DFT results

When Mo2VNb(110) surface (Fm-3m) (d_slab = 8.8 Å) is calculated with DFT (PBEsol), the surface energy γ is 2.86 J m-2. We ran r2SCAN meta-GGA on As at the S position (site 2 of 2) in a sheet of Mo2S2SeTe (dopant: As, 8.33%) (remark: doubtful) and found that its electron work function is 5.15 eV.